{"compound": "HgZnI4", "space_group": "P21/m", "method": "HSE06+D3", "formation energy [eV atom⁻¹]": -0.51}
{"compound": "arcanite (potassium sulfate)", "method": "DFT-r2SCAN", "formation energy [eV atom⁻¹]": -2.05, "experiment": "formation enthalpy -1438 kJ/mol (orthorhombic)"}
{"compound": "MgPt2Al2", "space_group": "P-3m1", "method": "DFT-PBE", "formation energy [eV atom⁻¹]": -0.90}
{"compound": "GaTeI", "space_group": "Pnnm", "method": "optB86b-vdW", "formation energy [eV atom⁻¹]": -0.39}